Calculated properties

Cu, Cu-vacancy-assisted migration of Cu-site Si, path: the lowest for long-range travel by r2SCAN (remark: a rival form or path lies close; the same calculation in PBEsol missed its lab check) => lowest principal value of the saddle's elastic dipole less the ground state's orientation average (positive if it expands the crystal) -0.8 eV, middle principal value of the saddle's elastic dipole less the ground state's orientation average (positive if it expands the crystal) 1.4 eV, highest principal value of the saddle's elastic dipole less the ground state's orientation average (positive if it expands the crystal) 5.7 eV